Simulation summary

At the r²SCAN's bands fitted to HSE06's (with spin-orbit coupling) level, BeP2N4 (space group Fd-3m) (temperature: 300, bands: hse06, carriers: electrons, doping: 19) shows an electronic band gap used (HSE06 hybrid functional, spin-orbit effects included) of 5.14 eV.
At the r²SCAN's bands fitted to HSE06's (with spin-orbit coupling) level, InTiSbO6 (space group P4_2nm) (temperature: 300, bands: hse06, carriers: holes, doping: 19) shows an electronic band gap used (HSE06 hybrid functional, spin-orbit effects included) of 3.75 eV.
According to r²SCAN's bands fitted to HSE06's (with spin-orbit coupling), rhombohedral barium titanate (temperature: 300, bands: hse06, carriers: holes, doping: 19) has an electronic band gap used (HSE06 hybrid functional, spin-orbit effects included) of 4.09 eV.
According to r²SCAN's bands fitted to HSE06's (with spin-orbit coupling), LiAsSeS (space group Cc) has an electronic band gap used (HSE06 hybrid functional, spin-orbit effects included) of 1.11 eV.
According to r²SCAN's bands fitted to HSE06's (with spin-orbit coupling), yttrium bismuth bromide (YBiBr6) (space group R3) (temperature: 300, bands: hse06, carriers: holes, doping: 19) has an electronic band gap used (HSE06 hybrid functional, spin-orbit effects included) of 3.31 eV.
According to r²SCAN's bands fitted to HSE06's (with spin-orbit coupling), rubidium calcium bismuth iodide (Rb2CaBiI) (space group P4/nmm) (temperature: 300, bands: hse06, carriers: electrons, doping: 19) has an electronic band gap used (HSE06 hybrid functional, spin-orbit effects included) of 1.40 eV.
According to r²SCAN's bands fitted to HSE06's (with spin-orbit coupling), zinc-blende ZnS (space group F-43m) (temperature: 300, bands: hse06, carriers: holes, doping: 19) has an electronic band gap used (HSE06 hybrid functional, spin-orbit effects included) of 3.26 eV.
At the r²SCAN's bands fitted to HSE06's (with spin-orbit coupling) level, LuAgCd2Se4 (space group P3m1) (temperature: 300, bands: hse06, carriers: electrons, doping: 19) shows an electronic band gap used (HSE06 hybrid functional, spin-orbit effects included) of 1.62 eV.
At the r²SCAN's bands fitted to HSE06's (with spin-orbit coupling) level, K2PbO2 (space group P-1) shows an electronic band gap used (HSE06 hybrid functional, spin-orbit effects included) of 2.72 eV.
According to r²SCAN's bands fitted to HSE06's (with spin-orbit coupling), tetragonal potassium azide (temperature: 300, bands: hse06, carriers: holes, doping: 19) has an electronic band gap used (HSE06 hybrid functional, spin-orbit effects included) of 5.52 eV.
At the r²SCAN's bands fitted to HSE06's (with spin-orbit coupling) level, Th3P4 (space group I-43d) shows an electronic band gap used (HSE06 hybrid functional, spin-orbit effects included) of 0.51 eV.
According to r²SCAN's bands fitted to HSE06's (with spin-orbit coupling), Be2GeO4 (space group P-1) (temperature: 300, bands: hse06, carriers: electrons, doping: 19) has an electronic band gap used (HSE06 hybrid functional, spin-orbit effects included) of 5.50 eV.
According to r²SCAN's bands fitted to HSE06's (with spin-orbit coupling), the Li-Sr-Bi compound LiSrBi (space group P6_3/mmc) (temperature: 600, bands: hse06, carriers: electrons, doping: 19) has an electronic band gap used (HSE06 hybrid functional, spin-orbit effects included) of 0.58 eV.
At the r²SCAN's bands fitted to HSE06's (with spin-orbit coupling) level, zinc beryllium iodide (ZnBeI4) (space group I-4) (temperature: 300, bands: hse06, carriers: holes, doping: 19) shows an electronic band gap used (HSE06 hybrid functional, spin-orbit effects included) of 3.96 eV.